gas-phase reaction Ta(NtBu)H3 → Ta(NtBu)H2 + H | PBE0-D3(BJ) | Ta-H bond length to the leaving ligand in the reactant 1.781 Å | Σ(Wiberg-Mayer bond orders) to the leaving ligand 0.87 | relaxed bond stiffness (inverse compliance) of the bond being cleaved 193 N/m | total Bader charge of the departing ligand in the reactant complex -0.51 e | unrelaxed electronic dissociation energy 341 kJ mol⁻¹